Calculated properties

crystal & symmetry & case & method & result \\
\hline
CrPS4 & C2/m & (111) surface, ending in S over S and Cr, from the bulk band edges & r2SCAN+rVV10 & IP 5.95 eV \\
Mg2CoH5 & P4/nmm & (100) surface, ending in 2 H over Mg2CoH, from the bulk band edges & HSE06 & E$_{vac}$ − E$_{CBM}$ 2.97 eV \\
BaSe$_{3}$ & P-42$_{1}$m & substitutional O impurity at the Se site, Wyckoff position 4e (0.19, 0.69, 0.48), at the chemical potential limit most favorable to the defect & r2SCAN+rVV10 with HSE06 band edges & defect formation energy E^f for a mid-gap Fermi level 1.18 eV \\
Ag2AlBS4 & I-4 & Ni on Al's site & r2SCAN with HSE06 band edges & number of unpaired electrons in the +1 charge state 4; number of unpaired electrons in the 0 charge state 3; number of unpaired electrons in the -1 charge state 2; number of unpaired electrons in the -2 charge state 1 \\